| formula | case | functional | remark | kB T² d ln k/dT for the reaction from the adsorbed state at 250 °C [eV] | log10(A / s⁻¹) for the reaction from the adsorbed state at 250 °C | log10 of the forward rate constant from the adsorbed state (s⁻¹) at 250 °C | log10 kr (reverse reaction, kr in s⁻¹) at 250 °C | log10 of the reaction probability per surface collision at 250 °C |
|---|---|---|---|---|---|---|---|---|
| a-SiO2 with a surface OH coverage of 4.1 per nm² | reaction [CH3O3S]* + Ru(tmm)(CO)3 → [CH3O3S]Ru(tmm)(CO)2* + CO (Ru(tmm)(CO)3 = tricarbonyl(trimethylenemethane)ruthenium) at a full inhibitor layer of methanesulfonic acid (bound by MeSO3H + OH* → CH3SO3* + H2O; 3.4 per nm²), lateral cell area 1.45 nm², under 10 Pa of gas | transition-state theory on r2SCAN+rVV10 | not checked against measurements; from a constrained structure, not a true saddle; one patch of a glass that a learned potential made; the slab has a lower form; with estimated vibrations | 2.37 | 11.9 | -10.9 | 8.7 | -23.1 |